compound & symmetry & case & theory & result \\
\hline
potassium niobate (KNbO$_3$) & P4mm & uniaxial strain ∥ [001]: -4.5% & rSCAN & calculated E$_g$ (direct) 2.640 eV \\
Ga1 In3 P2 Sb2 & Cm & - & HSEsol & calculated E$_g$ (direct) 0.239 eV \\
Be3 Cd1 Te4 & P$\bar{4}$3m & - & PBEsol & calculated E$_g$ (direct) 1.823 eV \\
K2 Li2 O4 Pt1 & C2/m & +1% uniaxial deformation along [001], cell otherwise fixed & HSE06 & calculated E$_g$ (direct) 3.309 eV; energy difference ΔE with respect to the unstrained lattice 0.469 meV atom⁻¹; uniaxial stress (+ tensile, − compressive) 1.228 GPa \\
Cs1 Na1 O6 Ta2 & Fm$\bar{3}$m & - & r2SCANh & calculated E$_g$ (direct) 3.290 eV \\
La1 O6 Ta1 Ti1 & P$\bar{3}$1c & - & PBEsol & calculated E$_g$ (direct) 3.597 eV \\
In2Al3As2Sb3 & R3m & -4.5% biaxial strain in the (0001) plane & evGW@r2SCAN & calculated E$_g$ (direct) 1.290 eV \\
Cd1 Mg1 Te5 Zn3 & R3m & - & HISS+SOC & calculated E$_g$ (direct) 2.061 eV \\